Simulation summary

1. Fe3PdCo3 (R3): PBEsol electronic density of states near the Fermi level (within about 0.2 eV) 0.836 states/eV per atom, spin polarisation of the electronic states near the Fermi level -62.17 %, largest atomic spin magnetic moment 2.654 Bohr magnetons
2. Al3Ga2InP6 (Pm), +0.5% isotropic strain within the (010) plane: PBEsol+D3 calculated bandgap energy 1.4 eV
3. NbInO4 (P-4m2): PBE0@PBE calculated minimum direct band gap 5.042 eV
4. MgZnO2 (P-4m2), +2.4% biaxial strain in the (001) plane, other dimensions held: PBEsol effective mass of electrons 0.25 m0
5. Be4HgTe5 (I-4): PBEsol formation energy per atom -0.3 eV per atom
6. Re2Ta (I4/mmm): PBE (remark: without LO-TO splitting) highest Γ-point phonon frequency 198 cm-1
7. CdMoCs2F6 (Fm-3m): MACE-MPA-0 (machine-learned potential) shear modulus (VRH average) 3.98 GPa, isotropic Young's modulus in the Voigt–Reuss–Hill (VRH) scheme 11.10 GPa, C11 19.72 GPa, C12 16.08 GPa, C44 6.68 GPa, Poisson's ratio νH in the Hill approximation 0.393
8. Nb4CN3 (Cmmm), under +4.5% shear between [001] and [100]: r2SCAN mean nearest-neighbour (NN) spacing 2.156 Å, shortest N–X distance (X in the first shell) 2.171 Å, longest N–neighbour distance in the first coordination sphere 2.375 Å